Calculated properties

* Si, substitutional Sc (Sc_{Si}), charge 0, spin 1/2, about Cs symmetry, nucleus: Si with 4 Si at 2.35 to 2.36 Å, 3.39 Å from the atom with the most spin, mean of 3 alike: PBEsol on HSE06 geometries (remark: sensitive to the k-mesh; rough, as it's sensitive to the k-mesh; the isotropic part lacks core polarization) isotropic ²⁹Si hyperfine coupling a -10.2 MHz, axial ²⁹Si hyperfine coupling b (A∥ = a + 2b) -2.70 MHz
* 4H-SiC, Mn replacing Si (Mn_{Si}), 4H polytype, charge +1, spin 1, on the hexagonal site of Si, about C3v symmetry, nucleus: Si with 4 C at 1.87 to 1.90 Å, 3.11 Å from the atom with the most spin, mean of 3 alike: HSE (remark: may be spin-contaminated; the isotropic part lacks core polarization) isotropic ²⁹Si hyperfine coupling a -10.6 MHz, axial ²⁹Si hyperfine coupling b (A∥ = a + 2b) -1.01 MHz